Calculated properties

According to r2SCAN meta-GGA, the N<sub>O</sub>–Mg<sub>Si</sub> center in alpha-quartz silica (P3<sub>2</sub>21) (lowest-energy structure taken separately for each charge) (remark: not checked against measurements) has a (2+/+) defect level above the top of the valence band of 1.02 eV. At the ωB97M-V/SMD//B3LYP-D4 level, the aqueous-phase Si–N bond cleavage of Si(OSiH<sub>3</sub>)(NH<sub>2</sub>)<sub>2</sub>–NHSiH<sub>3</sub> (silicon oxynitride cluster) by HF alongside H<sub>3</sub>PO<sub>4</sub> (associative route in 1 M pre-associated etchant with 3 extra explicit solvent waters) (remark: this method missed its lab check) shows a ΔE<sub>elec</sub>(TS4), 2 H transfers, referenced to separated reactants of -148.6 kJ mol⁻¹, a ΔE<sub>el</sub> for separated reactants → Int4 (adduct) of -211.0 kJ mol⁻¹, an electronic energy of the fifth transition state (Si–N bond breaking) relative to the isolated reactants of -160.8 kJ mol⁻¹ and a relative electronic energy of the product complex (separated reactants set to zero) of -176.6 kJ mol⁻¹.